{"formula": "Ag", "xc": "DFT (LDA)", "⟨vF⟩ [10⁵ m/s]": 14.17}
{"formula": "hcp Pt", "sg": "P63/mmc", "case": "+4.5% biaxial strain in the (0001) plane", "xc": "LAK", "⟨vF⟩ [10⁵ m/s]": 2.702, "elastic strain energy [meV per atom]": 52.07, "mean in-plane normal stress in the tension-positive convention [GPa]": 7.499}
{"formula": "AuIn3", "sg": "C2/m, no. 12", "xc": "DFT (PBEsol)", "remark": "doubtful", "⟨vF⟩ [10⁵ m/s]": 9.598}
{"formula": "EuGe2", "sg": "P-3m1, no. 164", "xc": "DFT (PBEsol)", "⟨vF⟩ [10⁵ m/s]": 2.465, "largest local spin magnetic moment μ_spin [Bohr magnetons]": 6.535}
{"formula": "Eu2PtAu", "sg": "Fm-3m, no. 225", "case": "+2.4% biaxial strain in the (001) plane", "xc": "DFT (PBEsol)", "⟨vF⟩ [10⁵ m/s]": 2.153, "largest local spin magnetic moment μ_spin [Bohr magnetons]": 6.524, "elastic strain energy [meV per atom]": 6.438, "mean in-plane normal stress in the tension-positive convention [GPa]": 2.194}
{"formula": "β-NiH", "xc": "DFT (PBE)", "⟨vF⟩ [10⁵ m/s]": 4.077, "Voigt–Reuss–Hill shear modulus [GPa]": 68.91, "VRH Young's modulus [GPa]": 185.2, "elastic stiffness constant C11 [GPa]": 274.5, "elastic stiffness constant C12 [GPa]": 159.2, "elastic stiffness constant C44 [GPa]": 77.61}
{"formula": "AuCu3-type LaPb3", "case": "+2% biaxial strain in the (001) plane, other dimensions held", "xc": "DFT (r2SCAN)", "remark": "doubtful", "⟨vF⟩ [10⁵ m/s]": 5.259}
{"formula": "TiMoN2", "sg": "P-3m1, no. 164", "xc": "DFT (LDA)", "⟨vF⟩ [10⁵ m/s]": 3.545}